{"compound": "HfGeO4", "space_group": "I41/a", "system": "at 600 K", "method": "r2SCAN", "κ_ph ∥ a [W/(m·K)]": 6.8, "b-direction phonon thermal conductivity k_ph [W/(m·K)]": 6.8, "LTC along the c-axis [W/(m·K)]": 5.1}
{"compound": "monoclinic GaBa2GeN", "space_group": "P2_1/m, no. 11", "system": "temperature: 600 K", "method": "r²SCAN+rVV10", "κ_ph ∥ a [W/(m·K)]": 1.2, "b-direction phonon thermal conductivity k_ph [W/(m·K)]": 1.9, "LTC along the c-axis [W/(m·K)]": 1.0}